First-principles data

Within HSE06, rhombohedral Pt<sub>4</sub>KCsSe<sub>6</sub> (R3m, No. 160) (remark: doubtful: it includes the strain energy of another functional's geometry) is found to have an E<sub>mix</sub> (ref. CsPt<sub>2</sub>Se<sub>3</sub> and KPt<sub>2</sub>Se<sub>3</sub>, both R-3m) of 5.795 meV per atom.